First-principles data

Formula	Symmetry	System	Theory	Remark	Result
TaNb10	C2/m	-	PET-OMat-S (machine-learned potential)	-	formation energy 0.0 eV/atom
Sc2Al2GaN5	R-3m	-	r²SCAN	-	elastic Debye temperature 859.1 K
C6F8O4	P-1, triclinic	at 1.5 GPa	TPSSh	-	calculated band gap 3.9 eV
Ti2In	Cmcm, orthorhombic	-	rMS-RPBEl	doubtful: it includes the strain energy of another functional's geometry	formation energy -0.2 eV/atom
Cd8Mg2SeSTe8	P1, triclinic	at 6 GPa	PBEsol	-	volume 29 Å³/atom
Cd3Zn5Se4Te4	R3m, rhombohedral	-0.75% uniaxial strain along [0001]	PET-OMAD-S (machine-learned potential)	-	energy relative to the unstrained cell 0.331 meV/atom; uniaxial stress, positive in tension -0.537 GPa
Ag6InSb	I4/mmm	-	PBEsol	-	bulk modulus 96 GPa
HfSnS4	P2/m	-	HSE06	-	calculated smallest direct gap 1.628 eV